r2SCAN+rVV10 shifted to the HSE06 gap gives C₆H₆CuN₈O₄ (P2₁/c) a zero-frequency electronic refractive index of 1.68, an electronic dielectric constant of 2.82, a refractive index at 589 nm of 1.70, a Δn(λ → ∞) of 0.101, a refractive-index anisotropy at 589 nm of 0.107 and a ν_d of 47. r²SCAN gives Fe1 Mn1 Zn4 (P4/mmm) an elastic stiffness constant C11 of 161 GPa, an elastic stiffness constant C12 of 34.7 GPa, an elastic stiffness constant C13 of 93.8 GPa, an elastic stiffness constant C33 of 121 GPa, an elastic stiffness constant C44 of 71.3 GPa and an elastic stiffness constant C66 of 27.2 GPa. r2SCAN+U predicts that BiFeO(AsO4) (P-1) has an elastic stiffness constant C24 of 9.7 GPa, an elastic stiffness constant C25 of 5.6 GPa, an elastic stiffness constant C26 of -27.9 GPa, an elastic stiffness constant C34 of 1.3 GPa, an elastic stiffness constant C35 of 16.0 GPa and an elastic stiffness constant C36 of 12.6 GPa. r²SCAN gives Ir1 Ni3 Ti4 (R3̄m) a logarithmic derivative of the magnetic moment with respect to volume of 5.83 and an inverse volume compressibility of 182 GPa.